Q: What does TASK give for C on Si's site with added H near the interface of nitrided SiO2 on the polar faces of 4H-SiC (d = 0.7 Å into 4H-SiC, interface 1, 4H-SiC (0001) (Si face)/nitrided SiO₂) (remark: one site in one model; the passivant doesn't stay bonded at the defect; the same calculation in HSE06 missed its lab check)?
A: The transition level above valence band of 4H-SiC (+1/0) is 1.22 eV and the transition level above valence band of 4H-SiC (0/-1) is 2.17 eV.

Task: estimate the TASK result for a Si dangling-bond site backed by three C and substituted with P, near the Al₂O₃/4H-SiC(0001) interface (interface 1 (Al₂O₃ on the silicon face, (0001), of 4H-SiC), 0.9 Å into the 4H-SiC) (remark: one site in one model; one charge is only metastable; the same calculation in HSE06 missed its lab check).
Answer: transition level above valence band of 4H-SiC (+2/+1) -0.34 eV, transition level above valence band of 4H-SiC (0/-1) 3.76 eV, transition level above valence band of 4H-SiC (0/-2) 3.48 eV and transition level above valence band of 4H-SiC (-1/-2) 3.19 eV